In2ZnSiN4 in #6 by r2SCAN meta-GGA → mean Si-site bond distance (CN = 4) 1.811 Å